Calculated properties

crystal; symmetry; method; remark; energy of mixing from LaVO4 and LaNbO4 in the I41/amd structure [meV/atom]
tetragonal La2 Nb1 O8 V1; No. 119; WC; doubtful: it includes the strain energy of another functional's geometry; 2.247